Calculated properties

At the r2SCAN on HSE06 geometries level, the Va_Y–F_O complex in cubic Y2O3 [Ia-3] (charge -1, spin 1/2, on the Y site with 6 O at a mean 2.28 Å, about C1 symmetry, nucleus: Y with 6 O at 2.21 to 2.37 Å, 2.28 Å from the atom with the most spin) (remark: this charge is never the stable one; the isotropic part lacks core polarization) shows an isotropic part of the ⁸⁹Y hyperfine tensor of 7.76 MHz and an axial component b of the ⁸⁹Y hyperfine tensor (where A∥ = a + 2b) of -0.18 MHz.